Within BLYP+D3, hexagonal HgO (+4.5% biaxial strain in the (11-20) plane) is found to have a softest optical mode frequency at q = 0 (negative if unstable) of 43.01 1/cm.
Within MACE-MPA-0 (machine-learned potential), S5SeTeZn7 (R3m, #160) is found to have a softest optical mode frequency at q = 0 (negative if unstable) of -63.98 1/cm.
Within DFT (PBEsol), intermetallic Ta3Cr (Immm, #71) (on the lattice of V3Cr) is found to have a softest optical mode frequency at q = 0 (negative if unstable) of 169.1 1/cm.
Within r2SCAN meta-GGA, SbInSe3 (R3c) is found to have a softest optical mode frequency at q = 0 (negative if unstable) of 33.46 1/cm.
Within r2SCAN meta-GGA, C3Si2Ti (P3m1, #156) (+1% biaxial strain in the (10-10) plane) is found to have a softest optical mode frequency at q = 0 (negative if unstable) of 140.8 1/cm, a mean phonon thermal conductivity κ_ph at a temperature of 300 K of 127.3 W/m·K, a lattice contribution to the thermal conductivity normal to the c axis at 300 K of 160.1 W/m·K, a lattice contribution to the c-axis thermal conductivity at 300 K of 61.68 W/m·K and an orientation-averaged phonon thermal conductivity at 300 K for isotopically pure material of 144.0 W/m·K.
Within MACE-MPA-0 (machine-learned potential), intermetallic WNi2Ag (P4/mmm, #123) is found to have a softest optical mode frequency at q = 0 (negative if unstable) of 81.16 1/cm.
Within SevenNet-l3i5+D3(BJ) (machine-learned potential), AgCd2InS4 (silver cadmium indium sulfide) (I-42m, #121) is found to have a softest optical mode frequency at q = 0 (negative if unstable) of 38.75 1/cm.
intermetallic Pt7Cu (Fm-3m, #225) was studied in GFN1-xTB (tight binding), where its softest optical mode frequency at q = 0 (negative if unstable) equals 70.91 1/cm.
intermetallic MgLaCuGa (F-43m, #216) was studied in DFT (PBEsol), where its softest optical mode frequency at q = 0 (negative if unstable) equals 88.05 1/cm, its electron-phonon coupling constant λ equals 0.528 and its conduction-electron mean free path at 300 K equals 5.832 nm.
HgMg4S2Se3 (R3m, #160) was studied in HSE06 hybrid DFT, where its softest optical mode frequency at q = 0 (negative if unstable) equals 25.70 1/cm.
Within PET-OMat-S (machine-learned potential), ordered Sn2.5Ge1.5C (Cm, #8) is found to have a softest optical mode frequency at q = 0 (negative if unstable) of 44.60 1/cm.
MgSi2O5 (Cmcm) was studied in rigid-ion Morse (force field) (remark: doubtful: it relaxed to a cell whose proportions differ from the given one's by over 8%), where its softest optical mode frequency at q = 0 (negative if unstable) equals -43.68 1/cm.
ferroelectric LiNbO3 (-0.5% biaxial strain in the (11-20) plane) was studied in HSE06 hybrid DFT, where its softest optical mode frequency at q = 0 (negative if unstable) equals 153.6 1/cm.
Al4BSb5 (I-4, #82) was studied in DFT (PBEsol), where its softest optical mode frequency at q = 0 (negative if unstable) equals 77.39 1/cm, its one-third of the trace of the high-frequency dielectric tensor equals 12.97 and its orientationally averaged refractive index in the long-wavelength limit equals 3.602.
BrFOSn2 (Cmme, #67) (+5.4% shear strain between [010] and [001]) was studied in r²SCAN+D3(BJ)-ATM, where its softest optical mode frequency at q = 0 (negative if unstable) equals 50.90 1/cm, its one-third of the trace of the high-frequency dielectric tensor equals 5.623 and its orientationally averaged refractive index in the long-wavelength limit equals 2.371.
Mo2W3C5 (Amm2) was studied in DFT (PBEsol), where its softest optical mode frequency at q = 0 (negative if unstable) equals 167.3 1/cm, its electron-phonon coupling constant λ equals 0.160 and its conduction-electron mean free path at 300 K equals 23.35 nm.